Calculated properties

## rock-salt scandium monosulfide (Fm$\bar{3}$m, #225), As-for-Sc substitution ($\mathrm{As_{Sc}}$), substitution level 1/16
TASK results
electronic density of states near the Fermi level (within about 0.4 eV): 0.613 states/eV per atom

## monoclinic Sc$_{2}$ZrTi$_{3}$Mn$_{2}$P$_{4}$ (Cm, #8)
DFT (PBEsol) results
average volume per atom: 14.8 Å³/atom

## orthorhombic ordered W$_{0.6}$Mo$_{0.4}$(010) (Fmmm, #69), 4.5 Å thick layer
optB88-vdW results
remark: doubtful: it includes the strain energy of another functional's geometry
specific surface energy: 3.11 J/m^2

## orthorhombic Lu$_{2}$AuCu (Pmc2$_{1}$, #26)
DFT (r2SCAN) results
electronic density of states near the Fermi level (within about 0.4 eV): 0.656 states/eV per atom
polycrystalline shear modulus in the Voigt-Reuss-Hill approximation: 29.10 GPa
E$_{Hill}$: 78.92 GPa
polycrystalline Poisson's ratio ν (Hill average): 0.356
longitudinal sound speed in the polycrystalline material: 3.299 km/s
polycrystalline shear wave velocity: 1.559 km/s

## YRh3P (I4mm)
DFT (PBEsol) results
electronic density of states near the Fermi level (within about 0.2 eV): 0.546 states/eV per atom
polycrystalline shear modulus in the Voigt-Reuss-Hill approximation: 59.34 GPa
E$_{Hill}$: 161.1 GPa
stiffness matrix element C11: 241.2 GPa
stiffness matrix element C12: 144.6 GPa
stiffness matrix element C13: 163.8 GPa

## Li2SnF6 (P42/mnm), (001) surface, 4.6 Å film
DFT (r2SCAN) results
specific surface energy: 0.34 J/m^2

## Sr2Pt4AlSi3 (P-4m2), neutral Pt vacancy (site 3 of 3), 30-atom cell, from the pure elements
mBEEF results
remark: doubtful: it includes the strain energy of another functional's geometry
E$_{form}$: 2.97 eV

## monoclinic Ta$_{2}$PdS$_{6}$ (C2/m, #12), N-for-S substitution ($\mathrm{N_{S}}$) (site 2 of 3), substitution level 1/18
PET-OMAD-S (machine-learned potential) results
remark: doubtful: it includes the strain energy of another functional's geometry
energy of substitution: 1.68 eV

## tetragonal ScGeO (P4/nmm, #129), Se-for-O substitution ($\mathrm{Se_{O}}$), substitution level 1/8
DFT (r2SCAN) results
electronic density of states near the Fermi level (within about 0.4 eV): 0.211 states/eV per atom

## rhombohedral CoCuO$_{3}$(11$\bar{2}$0) (R$\bar{3}$, #148), 7.2 Å thick layer
HISS results
maximum site-projected spin moment: 1.418 μ_B

## rhombohedral TiW$_{2}$Mo$_{4}$Al (R$\bar{3}$m, #166), Fe-for-Mo substitution ($\mathrm{Fe_{Mo}}$) (next to 1 Al, 3 Ti and 4 W), substitution level 1/16
DFT (r2SCAN) results
lattice parameter along the a axis: 4.438 Å
lattice parameter c: 21.65 Å
average distance from the impurity site to the 8 nearest atoms: 2.683 Å
ΔV$_{atom}$/V$_{atom}$: -0.954 %

## marcasite-type nickel diselenide (Pnnm, #58)
PBEsol+DMFT results
largest lasting magnetic moment of any d shell in the paramagnetic regime: 0.242 μ_B
max. d-shell μ$_{inst}$: 1.085 μ_B
QP mass enhancement: 1.472

## monoclinic La$_{4}$BiAs$_{2}$ (P2$_{1}$/m, #11), P-for-As substitution ($\mathrm{P_{As}}$), substitution level 1/8
DFT (r2SCAN) results
energy of substitution: -0.06 eV

## monoclinic LaIr$_{4}$Zn$_{8}$ (C2/m, #12), Hg-for-Zn substitution ($\mathrm{Hg_{Zn}}$) (next to 4 Ir and 6 Zn), substitution level 1/16
PET-MAD-S 1.6 (machine-learned potential) results
energy of substitution: 1.08 eV

## ZrNbCN (P3m1), Hf substituting for Zr (site 3 of 3), 16.7% Hf
TASK results
electronic density of states near the Fermi level (within about 0.4 eV): 0.238 states/eV per atom

## tetragonal LaY$_{4}$Cu$_{5}$ (P4/mmm, #123), Zr-for-Y substitution ($\mathrm{Zr_{Y}}$) (site 2 of 2), substitution level 1/16
DFT (r2SCAN) results
energy of substitution: 0.33 eV